compound & case & theory & remark & result \\
\hline
calcium- and zirconium-codoped wurtzite AlN, with 8.33% and 8.33% of cation sites occupied, respectively & (0001) film at +1% biaxial strain, one quasi-random Al40Ca4Zr4N48 cell & r2SCAN+rVV10 & - & average bond length of Zr 2.077 Å \\
perovskite SrTiO3 with 2 Ca for Sr and 2 Zr for Ti in 8 formula units & one quasi-random cell, stress-free, space group P1 & r2SCAN+rVV10 & not checked against measurements & average Zr bond length 2.070 Å; shortest Zr–ligand distance 2.020 Å; effective coordination number (ECoN) of Zr 6; maximum displacement d_max of Zr from its ideal site 0.06 Å; maximum displacement d_max of O from its ideal site 0.58 Å \\